Simulation summary

[r²SCAN] VFeAl (space group I4mm): ⟨ε_2^inter⟩ (800–2500 nm) = 29